## RbYIn2Br6 (space group #146)
DFT (r2SCAN) results
remark: doubtful
mean electron effective mass: 1.91 electron masses

## α-oxygen (O), under biaxial strain of -1.5% in the (100) plane
DFT (LDA) results
remark: doubtful
hole mass (harmonic mean over directions): 4.447 m_e

## CsRb2MnO4 (space group #121), external pressure of 0.5 GPa
AM05 results
net magnetic moment: 0.25 μB per atom

## NiIrPt4Al8 (space group P2/m)
rev-vdW-DF2 results
calculated band gap: 0.00 eV

## W2MoSiC4 (space group #156), P3m1 ordering, 10% unlike pairs
DFT (r2SCAN) results
density of states within about 0.4 eV of the Fermi level: 0.493 states/eV per atom
energy relative to the P3m1 order with 20% unlike pairs: -34.73 meV/atom

## LiBaAgHfS4 (space group #112)
MS1 results
onset of strong absorption (10 per μm): 2.938 eV
reflectance at 589 nm: 19.43 %
refractive index at 589 nm: 2.576
extinction coefficient at 589 nm: 0.018
refractive index at 193 nm: 1.981
extinction coefficient at 193 nm: 1.562

## PuGa (space group #123)
hybrid DFT (HSE06) results
remark: not the ground state
net magnetic moment: 2.76 μB per atom

## SrSb2 (space group #11)
OFR2 results
density of states within about 0.4 eV of the Fermi level: 0.263 states/eV per atom